Simulation summary

| Compound | Space group | System | Theory | Remark | Result |
|---|---|---|---|---|---|
| non-crystalline HfO2 with 6.7 surface OH groups per square nanometer | - | MoO2Cl2 adsorbed on a full inhibitor layer of trimethoxy(propyl)silane (bound by Si(nPr)(OMe)3 + H* → SiC5H13O2* + CH4O; 2.5 per nm²), 1.19 nm² cell, gas at 10 Pa | transition-state theory on r²SCAN+rVV10 | not checked against measurements; one patch of a glass that a learned potential made; with estimated vibrations | log10 of the equilibrium fractional coverage by the intact molecule, ignoring reactions (400 °C) -10.4 |
| monoclinic Ga2O3 | - | complex formed by an interstitial H atom and C substituting for O (H_i–C_O), charge +1, on the O site with 3 Ga at 1.84 to 1.94 Å | DFT (r2SCAN) | such values missed their lab check, which had only other elements | initial-state Ga 2p binding-energy shift from the perfect crystal (one atom 1.4 Å from the defect's centre) 0.45 eV; initial-state Ga 2p binding-energy shift from the perfect crystal (one atom 2.2 Å from the defect's centre) 0.97 eV; initial-state Ga 2p binding-energy shift from the perfect crystal (one atom 2.7 Å from the defect's centre, the lower in value of 2 sorts there) 0.06 eV; initial-state Ga 2p binding-energy shift from the perfect crystal (one atom 2.7 Å from the defect's centre, the higher in value of 2 sorts there) 0.49 eV; initial-state Ga 2p binding-energy shift from the perfect crystal (one atom 3.2 Å from the defect's centre, the lower in value of 2 sorts there) 0.44 eV; initial-state Ga 2p binding-energy shift from the perfect crystal (one atom 3.2 Å from the defect's centre, the higher in value of 2 sorts there) 0.62 eV |
| the gas-phase ion-pair formation e⁻ + VO2F → VOF⁺ + O⁻ + e⁻ | - | - | r²SCAN-D4//ωB97X-D3(BJ) | not checked against measurements | thermochemical threshold energy at 0 K 13.13 eV |
| InGaZnO4 (amorphous, quench rate = 3 K/ps) | - | O atom (bonded to 1 In, 1 Ga and 2 Zn; 3.31 Å from the defect) at an O vacancy (charge 0; the missing O was bonded to 1 In, 1 Ga and 1 Zn; nearest metals Ga at 1.5 Å, Zn at 1.8 Å, In at 1.8 Å, In at 3.4 Å and Zn at 3.4 Å) | DFT (r2SCAN) | such values missed their lab check; a learned potential made the glass | quadrupole coupling C_Q of ¹⁷O 2.81 MHz; field-gradient asymmetry η 0.25 |
| InP | - | Ga substituting for In (Ga_In) | r²SCAN+rVV10 | - | Bader charge of the Ga atom (defect charge 0) 0.94 e |
| h-BN | - | Ga substituting for B (Ga_B) | r²SCAN+rVV10 with HSE06 band edges | may be too deep; the host's gap may be too narrow | transition level above valence band (0/-2) 4.63 eV; transition level below conduction band (0/-2) 0.88 eV |
| bare Cu(111) | - | tricarbonyl(1,3-cyclohexadiene)ruthenium adsorbed, 0.88 nm² cell, gas at 10 Pa | transition-state theory on rev-vdW-DF2//r²SCAN+rVV10 | this method missed its lab check on desorption; a lower, reacted state exists | log10 of the equilibrium fractional coverage by the intact molecule, ignoring reactions (250 °C) -9.1 |
| non-crystalline In–Ga–Zn oxide with [In]:[Ga]:[Zn] = 1:4:1 | - | In atom (neighbours O at 2.06, 2.07, 2.13, 2.18 and 2.21 Å; nearest metal Ga at 3.08 Å; 4.65 Å from the defect) at an O vacancy (charge +1; the missing O was bonded to 1 In and 3 Ga; nearest metals Ga at 1.8 Å, Ga at 2.1 Å, Ga at 2.5 Å, In at 2.5 Å and Ga at 3.2 Å) | LAK on r²SCAN geometries | a learned potential made the glass; this form is never the stable one in HSE06 | net s spin on the atom (in its PAW sphere) 0.003 electrons; net p spin on the atom (in its PAW sphere) 0.000 electrons; net d spin on the atom (in its PAW sphere) 0.001 electrons |
| the second transition state in the aqueous oxidation of the Ge-S bond of GeH2(OH)-SGeH3 (a cluster model of GeS2) by Br2 | - | 3 further explicit waters, etchant at 1 mol/L, multistep oxidation; at this point: Ge-O forms and Ge-S breaks | B3LYP-D4/C-PCM | the vibrations don't confirm a saddle | Ge-S distance (bond to the leaving group) 2.333 Å; magnitude of the imaginary frequency 25 cm-1; Ge-O distance (forming bond) 3.408 Å; angle between the forming bond and the bond to the leaving group 168 degrees |
| intermediate of the gas-phase ligand exchange Rh(Me-amd)(CO)2 + BH3 → RhH(CO)2 + BH2N(C(CH3)(NCH3))(CH3) | - | singlet, with both the old and the new bonds; Me-amd: N,N'-dimethylacetamidinate | r²SCAN-D4//ωB97X-D3(BJ) | not checked against measurements | enthalpy at 298 K relative to the separated reactants -233.5 kJ/mol |
| Li2MgIn | Fm-3m | (001) top surface, current along [110], single crystal with fully diffuse surfaces | r²SCAN + a Boltzmann size-effect model | not checked against measurements; its bulk resistivity comes from a calculation that missed its lab check | square-wire resistivity at 295 K (5 nm wide) 33.2 μΩ cm; square-wire resistivity at 295 K (10 nm wide) 20.8 μΩ cm; square-wire resistivity at 295 K (20 nm wide) 14.5 μΩ cm |
| ZnO in the NaCl (B1) structure containing 8.33% magnesium on the metal sites | - | stress-free, one quasi-random Zn44Mg4O48 cell | HSE06 on r²SCAN+rVV10 geometries | this method missed its lab check | calculated band gap (counting any defect levels) 3.0 eV |